DFT results

rev-vdW-DF2 predicts that Al(CH3CH(CH2)CH3)2(CH2CHCH2) adsorbed on Al/Ir-terminated IrAl(110) (remark: this method missed its lab check on binding energies; a pose with a barely broken bond is lower; some starts fell apart, so it may be short-lived) has a harmonic free energy of adsorption at 10 Pa (200 °C) of -1.32 eV, a harmonic free energy of adsorption at 10 Pa (300 °C) of -0.98 eV and a harmonic free energy of adsorption at 10 Pa (400 °C) of -0.64 eV.

LAK on r2SCAN geometries predicts that an O atom (bonded to 4 In; 2.70 Å from the defect) at interstitial H (charge -1; as H on metal; nearest metals In at 1.8 Å, In at 1.9 Å, Zn at 2.9 Å, In at 3.0 Å and Zn at 3.4 Å) in amorphous In-Zn mixed oxide with a molar In-to-Zn ratio of 2:1 (remark: such values missed their lab check; a learned potential made the glass; usually not the lowest form at this charge) has a quadrupole coupling C_Q of ¹⁷O of 0.43 MHz.

ωB97M-V//ωB97X-D3(BJ) gives the gas-phase conversion of IrCl3 to Ir(SiH3)Cl2 via silylation by SiH4 with release of HCl (remark: not checked against measurements; strong spin-orbit coupling is left out) a transition-state enthalpy at 298 K (relative to the separated reactants, triplet path, step 1 of 2) of -86.0 kJ/mol.

r2SCAN ΔSCF gives an O atom (neighbours Ga at 1.84 Å (which has 3 O), Zn at 1.95 Å (5 O), Zn at 1.98 Å (5 O); 2.53 Å from the defect) at an O vacancy (charge 0; the missing O was bonded to 1 In, 1 Ga and 2 Zn; nearest metals Ga at 1.5 Å, Zn at 1.7 Å, In at 2.3 Å, Zn at 2.6 Å and Zn at 3.3 Å) in amorphous InGaZnO4 (remark: not checked against measurements; a learned potential made the glass) a core-level O 1s binding-energy shift (relative to its element's mean in the defect-free film) of -1.00 eV.

PBEsol predicts that Zr-alloyed polar Pca2₁ HfO2 with Zr on 50% of cation sites (unstressed, a single quasi-random Hf16Zr16O64 supercell, uniform P reversal in which polar and spacer layers trade places) (remark: the same calculation in r2SCAN+rVV10 missed its lab check; another path to the same state is lower; real films switch at far lower fields) has an intrinsic coercive field from the path's steepest slope (forward) of 17.1 MV/cm and an intrinsic coercive field from the path's steepest slope (backward) of 16.9 MV/cm.

r2SCAN-D4//ωB97X-D3(BJ) gives the gas-phase EI fragmentation SnF2Br2 + e⁻ → [SnF2Br]⁺ + Br + 2e⁻ (remark: not checked against measurements) a thermochemical threshold energy at 0 K of 12.35 eV.

r2SCAN on HSE06 geometries gives a substitutional Ni impurity at the Zn site (Ni_Zn) in ZnO (charge +1, spin 3/2, about C3v symmetry, nucleus: Ni with 4 O at 1.86 to 1.87 Å, part of the defect and with the most spin) a net spin on the atom (in its Voronoi cell) of 1.977 electrons.

r²SCAN gives a substitutional C impurity at the Al site (C_Al) in corundum (Al2O3) (minimum-energy configuration at every charge state) (remark: not checked against measurements) a transition level above valence band (+1/0) of 3.80 eV, a pressure coefficient of the transition level's height above the valence band (+1/0) of -15 meV/GPa and a pressure coefficient of the transition level's depth below the conduction band (+1/0) of 65 meV/GPa.

rev-vdW-DF2 gives the reaction Ni(CH2CHCH2)(Cp)* → Ni(cyclo[CCHCHCHCH])(CH2CHCH2)* + H* on Si-terminated NiSi2(111) precovered with 5.2 I per nm² (slab cell with a surface area of 1.15 nm²) (remark: this method missed its lab check on clean surfaces' barriers; the surface itself rearranges; DFT didn't follow the whole path; it binds differently on the clean surface) an energy of the transition state less that on the clean surface, both relative to the gas of 1.82 eV.

CCSD(T)//ωB97X-D3(BJ) gives the EI fragmentation Si(SH)2 + e⁻ → [SH]⁺ + Si(SH) + 2e⁻ (gas phase) (remark: not checked against measurements) a thermochemical threshold energy at 0 K of 13.86 eV.

RPBE on r2SCAN+rVV10 geometries gives a lone Sb atom on free-standing trigonal-prismatic (1H) monolayer MoS2 with two O replacing the stacked S pair of one column (remark: the same calculation in r2SCAN+rVV10 missed its lab check; the saddle is unconfirmed) an energy relative to the free atom (at the transition state for passing through) of 6.58 eV and an energy relative to an adatom on the pristine sheet (at the transition state for passing through) of 6.38 eV.

PBEsol predicts that an interstitial Li atom (Li_i) in m-HfO2 (most stable configuration on the diffusion path) (remark: not checked against measurements) has a lowest principal value of the elastic dipole (positive if it expands the crystal) (charge +1, Fermi level at the valence band top) of -2.6 eV, a middle principal value of the elastic dipole (positive if it expands the crystal) (charge +1, Fermi level at the valence band top) of 2.3 eV and a highest principal value of the elastic dipole (positive if it expands the crystal) (charge +1, Fermi level at the valence band top) of 7.4 eV.

r2SCAN + SOC gives orthorhombic Hf2Ni3Si4 (Cmce) (geometry optimized at the r²SCAN level, axis convention a < c < b) a ballistic conductance per area (across the (111) plane) of 0.418 ×10¹⁵ S/m².

optB88-vdW//r2SCAN+rVV10 predicts that the reaction C4H10O3P* + H2O → BuPO3H2 + OH* at a full inhibitor layer of butylphosphonic acid (bound by BuPO3H2 → PC4H10O3* + ½ H2; 5.4 per nm²) on bare W(110) (1.48 nm² cell) (remark: r2SCAN+rVV10 missed its lab check on layers' densities and losses) has an activation barrier (from the adsorbed state) of 1.07 eV, a transition-state energy (relative to the separated reactants) of 0.90 eV and a reaction energy (from the separated reactants to the separated products, with the surface annealed) of 1.47 eV.

HSE06 gives a substitutional Mn impurity at the Si site (Mn_Si) in α-Si3N4 (6c Wyckoff site, 4 N neighbors at an average of 1.74 Å, chemical potentials referenced to the elemental phases (Δμi = 0)) (remark: a hybrid suits this metal reservoir poorly; not checked against measurements) a formation energy with Fermi level in mid gap of 2.61 eV, a most stable charge with Fermi level in mid gap of -1 e, a formation energy with Fermi level at valence band top (charge +1) of 2.97 eV, a formation energy with Fermi level at valence band top (charge 0) of 3.81 eV, a formation energy with Fermi level at valence band top (charge -1) of 5.67 eV and a formation energy with Fermi level at valence band top (charge -2) of 8.99 eV.

HSE06 on r2SCAN geometries gives an In atom (bonded to 6 O; 2.89 Å from the defect) at interstitial H (charge -1; as a hydroxyl; nearest metals Ga at 2.5 Å, Ga at 2.6 Å, In at 2.7 Å, In at 2.7 Å and In at 2.8 Å) in amorphous multicomponent oxide with In, Ga and Zn cations in a mole ratio of 2:1:1 (remark: such values missed their lab check, which had only other elements; a learned potential made the glass; metals trap two of the electrons, and in HSE06 such forms are almost never as stable as charge +1; includes a lasting rearrangement of the glass) a quadrupole coupling C_Q of ¹¹⁵In of 213 MHz.